Computed values

| Formula | Space group | System | Theory | Result |
|---|---|---|---|---|
| Sc₂MnPt₉ | I4/mmm | I4/mmm chemical order, 56% hetero-pairs | r2SCAN meta-GGA | density of states within about 0.4 eV of the Fermi level 0.674 states/eV per atom; spin polarisation near the Fermi level 7.90 %; largest spin moment on one atom 4.218 μB; energy relative to the P4/mmm order 1.992 meV/atom |
| NbRuCoAl | F-43m | - | DFT (PBEsol) | net magnetic moment 0.2 μB per atom |